When the titanium platinum antimonide Ti₅PtSb₂ (space group I4/mcm, no. 140) is calculated with r2SCAN meta-GGA, the EFG tensor eigenvalue V_zz for Sb is 14.9 ×10²¹ V/m², the Sb-site field-gradient asymmetry parameter is 0.65, the Sb quadrupolar coupling magnitude is 196 MHz and the highest pure quadrupole resonance frequency of antimony is 55.0 MHz. When the cesium iron titanium sulfide Cs₂FeTiS₄ (space group Fddd, no. 70) is calculated with r2SCAN+rVV10, the EFG tensor eigenvalue V_zz for Ti is -2.76 ×10²¹ V/m², the Ti-site field-gradient asymmetry parameter is 0.47, the Ti quadrupolar coupling magnitude is 16.5 MHz, the highest pure quadrupole resonance frequency of titanium is 3.45 MHz, the EFG tensor eigenvalue V_zz for S is 2.39 ×10²¹ V/m² and the S-site field-gradient asymmetry parameter is 0.71. We ran r2SCAN meta-GGA on TiW (space group P4/nmm) and found that its EFG tensor eigenvalue V_zz for Ti is -0.03 ×10²¹ V/m², its EFG tensor eigenvalue V_zz for W is 1.67 ×10²¹ V/m² and its W-site field-gradient asymmetry parameter is 0.00. We ran r2SCAN meta-GGA on B1 Bi2 Zr6 (space group P-62m, no. 189) and found that its EFG tensor eigenvalue V_zz for B is -0.85 ×10²¹ V/m², its B-site field-gradient asymmetry parameter is 0.00, its B quadrupolar coupling magnitude is 0.837 MHz, its highest pure quadrupole resonance frequency of boron is 0.419 MHz, its EFG tensor eigenvalue V_zz for Bi is 1.72 ×10²¹ V/m² and its Bi-site field-gradient asymmetry parameter is 0.00. We ran r2SCAN+U on Ca2Cr2O7 (space group C2/m) and found that its EFG tensor eigenvalue V_zz for Ca is 2.47 ×10²¹ V/m², its Ca-site field-gradient asymmetry parameter is 0.54, its Ca quadrupolar coupling magnitude is 2.43 MHz, its highest pure quadrupole resonance frequency of calcium is 0.506 MHz, its EFG tensor eigenvalue V_zz for Cr is 3.39 ×10²¹ V/m² and its Cr-site field-gradient asymmetry parameter is 0.71. When F8 I1 Rb3 (space group P6₃mc, no. 186) is calculated with r2SCAN meta-GGA, the EFG tensor eigenvalue V_zz for Rb is -3.85 ×10²¹ V/m², the Rb-site field-gradient asymmetry parameter is 0.03, the Rb quadrupolar coupling magnitude is 12.4 MHz, the highest pure quadrupole resonance frequency of rubidium is 6.21 MHz, the EFG tensor eigenvalue V_zz for I is -6.87 ×10²¹ V/m² and the I-site field-gradient asymmetry parameter is 0.00. When the Pd-Au-Ga compound PdAu₃Ga₂ (space group C2/m, no. 12) is calculated with r2SCAN meta-GGA, the EFG tensor eigenvalue V_zz for Pd is 3.09 ×10²¹ V/m², the Pd-site field-gradient asymmetry parameter is 0.99, the Pd quadrupolar coupling magnitude is 49.3 MHz and the highest pure quadrupole resonance frequency of palladium is 13.1 MHz. We ran r2SCAN+rVV10 on the rubidium potassium thorium bromide RbKThBr₆ (space group P-31c, no. 163) and found that its EFG tensor eigenvalue V_zz for Br is 7.21 ×10²¹ V/m², its Br-site field-gradient asymmetry parameter is 0.42, its Br quadrupolar coupling magnitude is 53.8 MHz and its highest pure quadrupole resonance frequency of bromine is 27.7 MHz. We ran r2SCAN+U+rVV10 on V3SBr4Cl3 (space group Cm) and found that its EFG tensor eigenvalue V_zz for S is 0.91 ×10²¹ V/m², its S-site field-gradient asymmetry parameter is 0.12, its S quadrupolar coupling magnitude is 1.52 MHz and its highest pure quadrupole resonance frequency of sulfur is 0.762 MHz. We ran r2SCAN meta-GGA on the francium bismuth oxide FrBiO₃ (space group R-3, no. 148) and found that its EFG tensor eigenvalue V_zz for Fr is -3.50 ×10²¹ V/m², its Fr-site field-gradient asymmetry parameter is 0.00, its EFG tensor eigenvalue V_zz for Bi is 2.83 ×10²¹ V/m², its Bi-site field-gradient asymmetry parameter is 0.00, its Bi quadrupolar coupling magnitude is 28.9 MHz and its highest pure quadrupole resonance frequency of bismuth is 4.81 MHz. When Bi1 Si1 Te3 (space group R-3, no. 148) is calculated with r2SCAN+rVV10, the EFG tensor eigenvalue V_zz for Bi is 8.02 ×10²¹ V/m², the Bi-site field-gradient asymmetry parameter is 0.00, the Bi quadrupolar coupling magnitude is 81.9 MHz, the highest pure quadrupole resonance frequency of bismuth is 13.6 MHz, the EFG tensor eigenvalue V_zz for Si is -2.67 ×10²¹ V/m² and the Si-site field-gradient asymmetry parameter is 0.00. When La2 Rh4 Sb3 Te1 (space group P-4m2, no. 115) is calculated with r2SCAN meta-GGA, the EFG tensor eigenvalue V_zz for La is -2.13 ×10²¹ V/m², the La-site field-gradient asymmetry parameter is 0.35, the La quadrupolar coupling magnitude is 10.6 MHz, the highest pure quadrupole resonance frequency of lanthanum is 2.25 MHz, the EFG tensor eigenvalue V_zz for Te is -12.8 ×10²¹ V/m² and the Te-site field-gradient asymmetry parameter is 0.00. When the platinum tin telluride PtSnTe (space group P2₁3, no. 198) is calculated with r2SCAN meta-GGA, the EFG tensor eigenvalue V_zz for Sn is 19.3 ×10²¹ V/m², the Sn-site field-gradient asymmetry parameter is 0.00, the EFG tensor eigenvalue V_zz for Te is -11.5 ×10²¹ V/m² and the Te-site field-gradient asymmetry parameter is 0.00. When AgAlSeS (space group I212121) is calculated with r2SCAN meta-GGA, the EFG tensor eigenvalue V_zz for Se is 9.63 ×10²¹ V/m², the Se-site field-gradient asymmetry parameter is 0.79, the EFG tensor eigenvalue V_zz for S is -5.77 ×10²¹ V/m², the S-site field-gradient asymmetry parameter is 0.55, the S quadrupolar coupling magnitude is 9.69 MHz and the highest pure quadrupole resonance frequency of sulfur is 5.08 MHz. When the zinc tantalum oxide Zn₂Ta₂O₇ (space group C2/c, no. 15) is calculated with r2SCAN meta-GGA, the EFG tensor eigenvalue V_zz for Zn is -4.47 ×10²¹ V/m², the Zn-site field-gradient asymmetry parameter is 0.61, the Zn quadrupolar coupling magnitude is 13.2 MHz, the highest pure quadrupole resonance frequency of zinc is 3.72 MHz, the EFG tensor eigenvalue V_zz for Ta is -16.0 ×10²¹ V/m² and the Ta-site field-gradient asymmetry parameter is 0.29. We ran r2SCAN+rVV10 on SnTe5 (space group P2/m) and found that its EFG tensor eigenvalue V_zz for Sn is -3.66 ×10²¹ V/m² and its Sn-site field-gradient asymmetry parameter is 0.49. We ran r2SCAN meta-GGA on the Sc-Co-Ag-Zn compound Sc₂Co₂AgZn₅ (space group P4/mbm, no. 127) and found that its EFG tensor eigenvalue V_zz for Sc is -4.35 ×10²¹ V/m², its Sc-site field-gradient asymmetry parameter is 0.36, its Sc quadrupolar coupling magnitude is 23.2 MHz, its highest pure quadrupole resonance frequency of scandium is 4.90 MHz, its EFG tensor eigenvalue V_zz for Co is 2.30 ×10²¹ V/m² and its Co-site field-gradient asymmetry parameter is 0.08. We ran r2SCAN meta-GGA on the palladium gallium antimonide Pd₈Ga₂Sb (space group C2/m, no. 12) and found that its EFG tensor eigenvalue V_zz for Ga is 3.40 ×10²¹ V/m², its Ga-site field-gradient asymmetry parameter is 0.38, its Ga quadrupolar coupling magnitude is 14.0 MHz, its highest pure quadrupole resonance frequency of gallium is 7.19 MHz, its EFG tensor eigenvalue V_zz for Sb is -10.2 ×10²¹ V/m² and its Sb-site field-gradient asymmetry parameter is 0.32. We ran r2SCAN meta-GGA on the yttrium zirconium arsenide YZrAs (space group P4/nmm, no. 129) and found that its EFG tensor eigenvalue V_zz for Y is -5.03 ×10²¹ V/m², its Y-site field-gradient asymmetry parameter is 0.00, its EFG tensor eigenvalue V_zz for Zr is 1.33 ×10²¹ V/m², its Zr-site field-gradient asymmetry parameter is 0.00, its Zr quadrupolar coupling magnitude is 5.66 MHz and its highest pure quadrupole resonance frequency of zirconium is 1.70 MHz. When HfTiCu (space group I4mm) is calculated with r2SCAN meta-GGA, the EFG tensor eigenvalue V_zz for Hf is -4.67 ×10²¹ V/m², the Hf-site field-gradient asymmetry parameter is 0.00, the Hf quadrupolar coupling magnitude is 381 MHz, the highest pure quadrupole resonance frequency of hafnium is 81.6 MHz, the EFG tensor eigenvalue V_zz for Ti is -0.02 ×10²¹ V/m² and the EFG tensor eigenvalue V_zz for Cu is -4.21 ×10²¹ V/m². When Hf2 La2 O5 Te2 (space group I4/mmm, no. 139) is calculated with r2SCAN+rVV10, the EFG tensor eigenvalue V_zz for La is 8.83 ×10²¹ V/m², the La-site field-gradient asymmetry parameter is 0.00, the La quadrupolar coupling magnitude is 44.0 MHz, the highest pure quadrupole resonance frequency of lanthanum is 9.42 MHz, the EFG tensor eigenvalue V_zz for Hf is 11.7 ×10²¹ V/m² and the Hf-site field-gradient asymmetry parameter is 0.00. We ran r2SCAN meta-GGA on the Ca-Zn-Ga compound CaZn₅Ga₇ (space group Imm2, no. 44) and found that its EFG tensor eigenvalue V_zz for Ca is -0.37 ×10²¹ V/m², its Ca-site field-gradient asymmetry parameter is 0.36, its Ca quadrupolar coupling magnitude is 0.362 MHz and its highest pure quadrupole resonance frequency of calcium is 0.076 MHz. We ran r2SCAN+rVV10 on the potassium lanthanum mercury selenide KLaHgSe₃ (space group Cmcm, no. 63) and found that its EFG tensor eigenvalue V_zz for K is -0.37 ×10²¹ V/m², its K-site field-gradient asymmetry parameter is 0.91, its K quadrupolar coupling magnitude is 0.541 MHz, its highest pure quadrupole resonance frequency of potassium is 0.305 MHz, its EFG tensor eigenvalue V_zz for La is 5.43 ×10²¹ V/m² and its La-site field-gradient asymmetry parameter is 0.44. We ran r2SCAN meta-GGA on the Ca-Pt-Cu compound Ca₂Pt₃Cu (space group P6₃/mmc, no. 194) and found that its EFG tensor eigenvalue V_zz for Ca is -0.64 ×10²¹ V/m², its Ca-site field-gradient asymmetry parameter is 0.00, its Ca quadrupolar coupling magnitude is 0.633 MHz, its highest pure quadrupole resonance frequency of calcium is 0.136 MHz, its EFG tensor eigenvalue V_zz for Cu is -5.38 ×10²¹ V/m² and its Cu-site field-gradient asymmetry parameter is 0.00.